Simulation summary

Co2 Ir3 Ru2 (#12)
functional: r2SCAN+rVV10
N(E) within ~0.2 eV of E_F: 0.991 states/eV per atom
spin polarization near the Fermi level: -15.52 %
largest atomic spin magnetic moment: 1.960 μB

Ru3 Ti5, (110) film, thickness ~9 Å, Ni replacing the outermost Ru atoms
functional: HISS
N(E) within ~0.2 eV of E_F: 0.493 states/eV per atom